Ag2 Sn1 Te4 Zn1 (I-4)
functional: r²SCAN+rVV10
CBM effective mass: 0.09 mₑ